optB88-vdW predicts that Fe7Co5NiPt (Amm2, #38) (remark: doubtful: it includes the strain energy of another functional's geometry) has an energy relative to the composition-weighted average of Fe7Co5Ni2 and Fe7Co5Pt2 in their Cmmm forms of 4.413 meV per atom.
GGA-PBEsol predicts that SrMg2CO (P3m1) has a mean atomic volume of 15.5 Å3/atom.